Sr2AsI (space group R-3m) was studied in evGW0@r2SCAN, where its calculated E_g equals 2.67 eV.
Within HISS, rhombohedral AuCa2Co3 (space group R-3m) (+2% equibiaxial strain in (10-10)) is found to have a calculated E_g of 0.00 eV.
monoclinic Al2CuPdTa2 (space group C2/m) was studied in HSE03, where its calculated E_g equals 0.00 eV.
tetragonal Mg5O7Zn2 (space group I4/mmm) was studied in PBEsol, where its calculated E_g equals 2.44 eV.
tetragonal Lu3Ni2Rh (space group P4/mmm) (constrained to the Sc3RhNi2 lattice) was studied in PBEsol, where its calculated E_g equals 0.00 eV.
Within LDA, tetragonal Cu7Ru (space group P4/mmm) is found to have a calculated E_g of 0.00 eV.
1T-Te2Zr (space group P-3m1) (+4.5% strain along the [1-100] axis, no transverse cell relaxation) was studied in r2SCAN+D3(BJ), where its calculated E_g equals 0.00 eV.
Ti2CuAs4 (space group P-4m2) was studied in r²SCAN, where its calculated E_g equals 0.00 eV.
hexagonal SSeTlY (space group P-6m2) (under uniaxial strain of -1.2% in the [0001] direction) was studied in HSE06, where its calculated E_g equals 1.81 eV.
Within HSE06, tetragonal HfLaOY2 (space group P4/mmm) is found to have a calculated E_g of 0.00 eV.
Within HSEsol, cubic MnPbRhTi (space group F-43m) (remark: doubtful) is found to have a calculated E_g of 0.44 eV.
Within HSE06, tetragonal CeMgSn (space group I4/mmm) (+3% equibiaxial strain in (100)) is found to have a calculated E_g of 0.00 eV.
Within PBEsol, KSrI3 (space group Cmcm) (at 2 GPa) is found to have a calculated E_g of 3.38 eV.
Within HSE06, trigonal HgPb2STe2 (space group P-3m1) (remark: doubtful) is found to have a calculated E_g of 0.44 eV.
tetragonal AgCu2Ta (space group I4/mmm) (constrained to the TaRuCu2 lattice) was studied in HLE17, where its calculated E_g equals 0.00 eV.
Within r²SCAN, monoclinic Au2Cu (space group C2/m) is found to have a calculated E_g of 0.00 eV.
Within HSE06+D3, hexagonal At2HLu (space group P6_3/mmc) (pressurized to 2 GPa) is found to have a calculated E_g of 3.09 eV.
CdZn3Te4 (space group P-4m2) (+1.6% biaxial strain in the (001) plane) was studied in CAM-B3LYP, where its calculated E_g equals 4.26 eV.
monoclinic GeLi2PbS3Se (space group Cm) ((010)-plane biaxial strain: +2%, cell clamped out of plane) was studied in PBEsol, where its calculated E_g equals 1.80 eV.
Within HISS, hexagonal HLaS (space group P-6m2) is found to have a calculated E_g of 3.30 eV.
monoclinic Br3MgPZn2 (space group Pm) (constrained to the CdZn2PBr3 lattice) was studied in HSE06, where its calculated E_g equals 2.83 eV.
Experimentally, In0.4Ga0.6As (alloy, F-43m) has a band gap of 0.9 eV (polycrystal, direct, n-type, extrapolated to 0 K, optical absorption). tetragonal ordered In0.4Ga0.6As (space group I-4m2) was studied in HSE06, where its calculated E_g equals 0.78 eV.
tetragonal Hg4MgSe4Te (space group I-4m2) was studied in r2SCAN+SOC, where its calculated E_g equals 0.00 eV.
Within LDA, cubic Ta2TiW (space group Fm-3m) (constrained to the Ta2WCu lattice) is found to have a calculated E_g of 0.00 eV.
TaMoS3Te (space group P3m1) (-2% biaxial strain in the (0001) plane) was studied in HSE06+D3(BJ), where its calculated E_g equals 0.00 eV.
Within HSE06, tetragonal BaLi2Te2 (space group I4/mmm) is found to have a calculated E_g of 2.05 eV.
tetragonal AgAuIr2Sn8 (space group I4/mmm) (applied [001]–[100] shear of +6.75%) was studied in r2SCAN+SOC, where its calculated E_g equals 0.00 eV.
Within HSE06, monoclinic Au2CsK2RbSb2 (space group Pm) is found to have a calculated E_g of 1.59 eV.
Within v2-sregTM, orthorhombic AgCoInPd (space group Pmmm) is found to have a calculated E_g of 0.00 eV.
Within HISS+SOC, tetragonal S2Si (space group P4_2/nmc) is found to have a calculated E_g of 3.09 eV.
monoclinic CuSe2Y (space group C2/m) was studied in evGW@r2SCAN, where its calculated E_g equals 2.07 eV.
triclinic Br2I4InNa2Sc (space group P-1) was studied in LC-ωPBE, where its calculated E_g equals 7.39 eV.